Computed values

r²SCAN+rVV10 gives hexagonal Y2TeSe (P6_3/mmc) a states at the Fermi level per eV per atom of its element (Y 4d) of 0.47, a states at the Fermi level per eV per atom of its element (Te 5s) of 0.004, a states at the Fermi level per eV per atom of its element (Te 5p) of 0.037 and a states at the Fermi level per eV per atom of its element (Se 4p) of 0.027.
r2SCAN meta-GGA predicts that CaIrZnAl (C2/m) has a states at the Fermi level per eV per atom of its element (Ca 3d) of 0.37, a states at the Fermi level per eV per atom of its element (Ir 5d) of 0.41, a states at the Fermi level per eV per atom of its element (Zn 3d) of 0.012 and a states at the Fermi level per eV per atom of its element (Al 3p) of 0.59.
r2SCAN meta-GGA gives monoclinic Au2BaAs2 (C2/m) a states at the Fermi level per eV per atom of its element (Ba 5d) of 0.19, a states at the Fermi level per eV per atom of its element (Au 5d) of 0.16, a states at the Fermi level per eV per atom of its element (As 4s) of 0.039 and a states at the Fermi level per eV per atom of its element (As 4p) of 0.63.
r2SCAN meta-GGA predicts that tetragonal GaInMg4 (P4/mmm) has a states at the Fermi level per eV per atom of its element (In 5s) of 0.035, a states at the Fermi level per eV per atom of its element (In 5p) of 1.02, a states at the Fermi level per eV per atom of its element (Ga 4s) of 0.025 and a states at the Fermi level per eV per atom of its element (Ga 4p) of 1.06.
r2SCAN meta-GGA gives Ti5Pd6Al (Immm) a states at the Fermi level per eV per atom of its element (Ti 3d) of 1.19, a states at the Fermi level per eV per atom of its element (Pd 4d) of 0.34 and a states at the Fermi level per eV per atom of its element (Al 3p) of 0.33.
r2SCAN meta-GGA predicts that CaPtGaAl2 (I4mm) has a states at the Fermi level per eV per atom of its element (Ca 3d) of 0.31, a states at the Fermi level per eV per atom of its element (Pt 5d) of 0.21, a states at the Fermi level per eV per atom of its element (Ga 4s) of 0.035, a states at the Fermi level per eV per atom of its element (Ga 4p) of 0.43 and a states at the Fermi level per eV per atom of its element (Al 3p) of 0.31.
r2SCAN meta-GGA gives tetragonal SnRhNi (P4/nmm) a states at the Fermi level per eV per atom of its element (Ni 3d) of 0.99, a states at the Fermi level per eV per atom of its element (Rh 4d) of 0.79, a states at the Fermi level per eV per atom of its element (Sn 5s) of 0.085 and a states at the Fermi level per eV per atom of its element (Sn 5p) of 0.26.
r2SCAN meta-GGA predicts that monoclinic Fe2Mn5 (C2/c) has a states at the Fermi level per eV per atom of its element (Mn 3d) of 0.40 and a states at the Fermi level per eV per atom of its element (Fe 3d) of 0.47.
r2SCAN meta-GGA gives MnIrPd6 (Fm-3m) a states at the Fermi level per eV per atom of its element (Mn 3d) of 0.10, a states at the Fermi level per eV per atom of its element (Ir 5d) of 1.99 and a states at the Fermi level per eV per atom of its element (Pd 4d) of 0.99.
r2SCAN meta-GGA gives ScZrV2Sb2 (I4mm) a states at the Fermi level per eV per atom of its element (Sc 3d) of 0.45, a states at the Fermi level per eV per atom of its element (Zr 4d) of 0.66, a states at the Fermi level per eV per atom of its element (V 3d) of 0.55, a states at the Fermi level per eV per atom of its element (Sb 5s) of 0.007 and a states at the Fermi level per eV per atom of its element (Sb 5p) of 0.065.
r2SCAN meta-GGA gives CoPd6Cu (Fm-3m) a states at the Fermi level per eV per atom of its element (Co 3d) of 1.99, a states at the Fermi level per eV per atom of its element (Pd 4d) of 0.98 and a states at the Fermi level per eV per atom of its element (Cu 3d) of 0.28.
r2SCAN meta-GGA gives Sr3ZnSn3 (C2/m) a states at the Fermi level per eV per atom of its element (Sr 4d) of 0.18, a states at the Fermi level per eV per atom of its element (Zn 3d) of 0.003, a states at the Fermi level per eV per atom of its element (Sn 5s) of 0.020 and a states at the Fermi level per eV per atom of its element (Sn 5p) of 0.13.
r²SCAN+rVV10 gives monoclinic MnGd3I3 (P2_1/m) a states at the Fermi level per eV per atom of its element (Gd 5d) of 0.43, a states at the Fermi level per eV per atom of its element (Gd 4f) of 0.036, a states at the Fermi level per eV per atom of its element (Mn 3d) of 0.15 and a states at the Fermi level per eV per atom of its element (I 5p) of 0.038.
r2SCAN meta-GGA gives trigonal Ga7Ag4Cu (P-3m1) a states at the Fermi level per eV per atom of its element (Cu 3d) of 0.12, a states at the Fermi level per eV per atom of its element (Ag 4d) of 0.053, a states at the Fermi level per eV per atom of its element (Ga 4s) of 0.086 and a states at the Fermi level per eV per atom of its element (Ga 4p) of 0.27.
r2SCAN meta-GGA gives hexagonal Ti6Ge2Si (P-62m) a states at the Fermi level per eV per atom of its element (Ti 3d) of 0.64, a states at the Fermi level per eV per atom of its element (Ge 4s) of 0.002, a states at the Fermi level per eV per atom of its element (Ge 4p) of 0.092 and a states at the Fermi level per eV per atom of its element (Si 3p) of 0.024.
r2SCAN meta-GGA predicts that rhombohedral Au4YCa2Sr (R-3m) has a states at the Fermi level per eV per atom of its element (Sr 4d) of 0.73, a states at the Fermi level per eV per atom of its element (Ca 3d) of 0.43, a states at the Fermi level per eV per atom of its element (Y 4d) of 0.98 and a states at the Fermi level per eV per atom of its element (Au 5d) of 0.060.
r2SCAN meta-GGA predicts that orthorhombic Ru3VSc2 (Cmmm) has a states at the Fermi level per eV per atom of its element (Sc 3d) of 0.19, a states at the Fermi level per eV per atom of its element (V 3d) of 0.33 and a states at the Fermi level per eV per atom of its element (Ru 4d) of 0.18.
r²SCAN+rVV10 predicts that tetragonal InAc2CaN (P4/mmm) has a states at the Fermi level per eV per atom of its element (Ca 3d) of 0.070, a states at the Fermi level per eV per atom of its element (Ac 6d) of 0.23, a states at the Fermi level per eV per atom of its element (Ac 5f) of 0.026, a states at the Fermi level per eV per atom of its element (In 5s) of 0.005, a states at the Fermi level per eV per atom of its element (In 5p) of 0.26 and a states at the Fermi level per eV per atom of its element (N 2p) of 0.008.
r²SCAN+U predicts that Ba4Bi3NiO12 (Im-3m) has a states at the Fermi level per eV per atom of its element (Ba 5d) of 0.002, a states at the Fermi level per eV per atom of its element (Bi 6s) of 0.13, a states at the Fermi level per eV per atom of its element (Bi 6p) of 0.015, a states at the Fermi level per eV per atom of its element (Ni 3d) of 0.052 and a states at the Fermi level per eV per atom of its element (O 2p) of 0.075.
r2SCAN meta-GGA gives monoclinic Nb5Ba5O14 (P2/m) a states at the Fermi level per eV per atom of its element (Ba 5d) of 0.059, a states at the Fermi level per eV per atom of its element (Nb 4d) of 1.00 and a states at the Fermi level per eV per atom of its element (O 2p) of 0.057.
r2SCAN meta-GGA gives tetragonal Pd6CrNb (P4/mmm) a states at the Fermi level per eV per atom of its element (Nb 4d) of 0.49, a states at the Fermi level per eV per atom of its element (Cr 3d) of 1.04 and a states at the Fermi level per eV per atom of its element (Pd 4d) of 0.18.
r2SCAN meta-GGA gives MgIr3 (Imm2) a states at the Fermi level per eV per atom of its element (Ir 5d) of 0.50.
r²SCAN+rVV10 predicts that rhombohedral AuY8Te4Se3 (R-3m) has a states at the Fermi level per eV per atom of its element (Y 4d) of 0.82, a states at the Fermi level per eV per atom of its element (Au 5d) of 0.062, a states at the Fermi level per eV per atom of its element (Te 5s) of 0.004, a states at the Fermi level per eV per atom of its element (Te 5p) of 0.13 and a states at the Fermi level per eV per atom of its element (Se 4p) of 0.055.
r2SCAN meta-GGA predicts that rhombohedral Au4Y3 (R-3) has a states at the Fermi level per eV per atom of its element (Y 4d) of 0.62 and a states at the Fermi level per eV per atom of its element (Au 5d) of 0.050.